First-principles data

At the r2SCAN+rVV10 level, a surface O atom (bonded to Si, and to Si of the adsorbate; 0.4 Å below the adsorbate-free surface's top heavy atom) beside the adsorbed product of the step O-H* + Si(nPr)(OMe)3 → O-Si(nPr)(OMe)2* + MeOH on SiO2(101) (α-cristobalite, single SiOH: 4.9 nm⁻²) (surface coverage 0.61 nm⁻²) (remark: the product may have lower forms) shows a bond length O-Si of 1.61 Å and a bond length O-Si (to the adsorbate) of 1.62 Å.